(001) β-Ag2Te surface, d_slab = 15.5 Å; PBE (remark: doubtful); density of electronic states g(E) within roughly 0.2 eV on either side of the Fermi level 0.046 states/eV per atom
(001) Ta2VC3 surface in Immm, orthorhombic, d_slab = 4.6 Å; r2SCAN; density of electronic states g(E) within roughly 0.2 eV on either side of the Fermi level 0.666 states/eV per atom
AgInSSe in R3m, rhombohedral; LDA; density of electronic states g(E) within roughly 0.2 eV on either side of the Fermi level 0.272 states/eV per atom; average Fermi velocity 4.094 10⁵ m/s
ScNbSe2Te2 in Pmn2_1, orthorhombic, two-dimensional (2D) nanosheet, 1-layer-thick film; rVV10 (remark: doubtful); density of electronic states g(E) within roughly 0.2 eV on either side of the Fermi level 0.366 states/eV per atom
CaBGeP, (100) slab, ~8 Å thick, indexed on the ordered crystal's axes, outermost Ge replaced by Si; PBEsol; density of electronic states g(E) within roughly 0.2 eV on either side of the Fermi level 0.254 states/eV per atom
(010) HfZrC2 surface in Pmmn, orthorhombic, d_slab = 7.0 Å; PBEsol; density of electronic states g(E) within roughly 0.2 eV on either side of the Fermi level 0.173 states/eV per atom
(111) HfRh3 surface in Pm-3m, cubic, d_slab = 9.0 Å; PBEsol; density of electronic states g(E) within roughly 0.2 eV on either side of the Fermi level 1.025 states/eV per atom
(010) VCrH surface in Cm, monoclinic, d_slab = 5.8 Å; LDA (remark: doubtful); density of electronic states g(E) within roughly 0.2 eV on either side of the Fermi level 0.649 states/eV per atom
(100) NiZnSn8 surface in C222, orthorhombic, d_slab = 12.9 Å; r2SCAN+rVV10; density of electronic states g(E) within roughly 0.2 eV on either side of the Fermi level 0.462 states/eV per atom
hcp Ru in P6_3/mmc, hexagonal; PBE; density of electronic states g(E) within roughly 0.2 eV on either side of the Fermi level 0.811 states/eV per atom; average Fermi velocity 6.692 10⁵ m/s
CeCu2Ge2 in I4/mmm, tetragonal; PBEsol (remark: doubtful); density of electronic states g(E) within roughly 0.2 eV on either side of the Fermi level 1.268 states/eV per atom; spin polarisation of the electronic states near the Fermi level 72.95 %
(110) BaMnAu2 surface in P4/mmm, tetragonal, d_slab = 9.7 Å; RPBE; density of electronic states g(E) within roughly 0.2 eV on either side of the Fermi level 0.658 states/eV per atom; spin polarisation of the electronic states near the Fermi level -35.30 %; maximum site-projected spin moment 4.060 μ_B